Computed values

Within hybrid DFT (HSE06), Ti₂Co₃Ir in #31 (remark: doubtful: it relaxed to a cell whose proportions differ from the given one's by over 8%) is found to have a heat of formation of -0.17 eV/atom.
A (010) film of Li2TlCl3 (about 8 Å thick (on the ordered crystal's own axes)) was studied in DFT (PBEsol), where its a-axis lattice constant equals 4.044 Å, its unit cell dimension b equals 12.57 Å, its mean nearest-neighbor separation equals 2.515 Å and its distance between the outermost atomic planes equals 5.284 Å.
Within PET-MAD-S 1.6 (machine-learned potential), Y₃AlN in #63 is found to have a heat of formation of -0.98 eV/atom.
B substituting for C (site 1 of 3) in Ti2W2AlC3 in P63mc (4.17% B) was studied in r²SCAN+SOC, where its average DOS within approximately ±0.4 eV of the Fermi level equals 0.268 states/eV per atom.
Within r²SCAN+SOC, Si substituting for Ge (site 1 of 3) in Ti3Nb3Ge4 in C2 (1 in 12) is found to have an average DOS within approximately ±0.4 eV of the Fermi level of 0.403 states/eV per atom.
Sr3Lu4O9 in R32 was studied in SevenNet-l3i5 (machine-learned potential), where its volume equals 15.5 A^3/atom.
the (112̄0) TaWN₂ surface in #156 (film 6.0 angstroms in thickness) was studied in hybrid DFT (HSE06) (remark: doubtful: the cells may differ in a second way, such as a distortion that only some of them made, so their differences needn't come from the stated change), where its calculated VBM–CBM gap equals 0.00 eV.
Within DFT (r2SCAN), the (101) HfZr₂Ga₂ surface in #127 (film 11.5 angstroms in thickness) is found to have a work function φ of 3.70 eV.
Within DFT (PBEsol), the (11-20) surface of Fe5Pt in R-3m (3.9 Å film) (remark: not the ground state) is found to have a total magnetic moment per atom of 2.51 μB per atom.
The neutral point defect V_S in Mo₃S₃Br in #148 (cell size N_atoms = 28) was studied in hybrid DFT (HSE06), where its average DOS within approximately ±0.4 eV of the Fermi level equals 0.298 states/eV per atom.
the (010) CdHg₂Te₃ surface in #9 (film 20.7 angstroms in thickness) was studied in hybrid DFT (HSE06), where its conduction band minimum below the vacuum level equals 4.41 eV.
Within DFT (r2SCAN), a neutral H interstitial in Ag3GaAl2 in Pmmn (24-atom cell, from the pure elements) is found to have an E_form of 0.88 eV.
Within DFT (PBEsol), the (001) Y₃Sc₂ surface in #15 (film 4.1 angstroms in thickness) is found to have an average DOS within approximately ±0.2 eV of the Fermi level of 2.424 states/eV per atom.
Within DFT (r2SCAN), the (010) Ti₂CrCN₂ surface in #71 (film 8.3 angstroms in thickness) is found to have a work function φ of 3.57 eV.
The neutral point defect v_Ta (next to 6 Ge, 7 Ta and 1 V) in Ta₉VGe₆ in #38 (32-atom supercell, elemental reference states) was studied in hybrid DFT (HSE06) (remark: doubtful: it includes the strain energy of another functional's geometry), where its E_form equals 1.08 eV.
Pt2NiCu5 in R3m was studied in PET-OMat-S (machine-learned potential), where its isotropic shear modulus μ (Hill approximation) equals 68.57 GPa, its Young's modulus (Voigt–Reuss–Hill average) equals 181.5 GPa, its elastic tensor component C11 equals 297.0 GPa, its elastic tensor component C12 equals 122.6 GPa, its elastic tensor component C13 equals 108.6 GPa and its elastic tensor component C33 equals 272.2 GPa.
Cu₂ZnGeS₂Te₂ in #42 was studied in WC, where its average DOS within approximately ±0.4 eV of the Fermi level equals 0.153 states/eV per atom.
Within DFT (PBEsol), the point defect Al_Mg (6-fold site) in Mg₃Nb₆O₁₁ in #164 (site fraction 1/6) is found to have a ΔE_sub of 0.29 eV.
the (112̄0) In₂AuCoSb₂ surface in #166 (film 6.7 angstroms in thickness) was studied in DFT (PBEsol), where its average DOS within approximately ±0.2 eV of the Fermi level equals 0.609 states/eV per atom.
the (100) Zr₂Sb surface in #139 (film 6.1 angstroms in thickness) was studied in r²SCAN+SOC, where its average DOS within approximately ±0.2 eV of the Fermi level equals 1.318 states/eV per atom.
The (010) surface of Ca2FeReO6 in P21/c (5.5 Å film) was studied in hybrid DFT (HSE06), where its total magnetic moment per atom equals 0.30 μB per atom.
The point defect Fe_Ir (site 1 of 2) in SrIr₂P₂ in #145 (site fraction 1/18) was studied in DFT-LDA (remark: doubtful: it includes the strain energy of another functional's geometry), where its ΔE_sub equals 0.63 eV.
Within DFT (r2SCAN), Ag₂SiSe₃ in #14 is found to have a calculated largest gap near E_F of 1.138 eV and a calculated energy gap between occupied and unoccupied states of 1.138 eV.
Within DFT (r2SCAN), the (010) surface of Ga3NAsSb in Cm (5.7 Å film) is found to have a mean nearest-neighbor separation of 2.131 Å, a slab thickness d between the centres of the outermost atoms of 4.769 Å and a separation of the closest pair of atoms of 1.860 Å.
Within rVV10, a 2D sheet of WV₃Se₈ in #8 (1-layer) is found to have a total magnetic moment per atom of 0.23 μB per atom.
Within N12, the (11-20) surface of AgSnBi in R-3m (9.0 Å film) (remark: doubtful: it includes the strain energy of another functional's geometry) is found to have a surface energy per unit area of 0.42 J m-2.
The neutral point defect V_Cs (9-fold site) in Cs₃IrF₆ in #12 (cell size N_atoms = 30) was studied in DFT (PBEsol) (remark: doubtful: differences from other cells or methods may come from unequal k-meshes, smearings or other settings), where its highest spin moment of any atom equals 0.257 μ_B.
the (112̄0) WCoNi₂Si₅ surface in #156 (film 3.7 angstroms in thickness) was studied in EV93, where its work function φ equals 4.25 eV.
Within mBEEF, the point defect Ag_Mn in stannite-type CuMn₂InSe₄ in #121 (site fraction 1/8) is found to have a calculated largest gap near E_F of 0.897 eV and a calculated energy gap between occupied and unoccupied states of 0.000 eV.
The point defect Sn_Bi in In₄BiTe₂ in #141 (site fraction 1/4) was studied in PET-OMAD-S (machine-learned potential), where its ΔE_sub equals -0.03 eV.
Ba₄Ag₃Cu in #25 was studied in DFT (r2SCAN), where its average DOS within approximately ±0.4 eV of the Fermi level equals 0.735 states/eV per atom.
Within r²SCAN+SOC, the (100) MgPtIn surface in #107 (film 12.1 angstroms in thickness) is found to have a surface energy per unit area of 1.22 J m-2.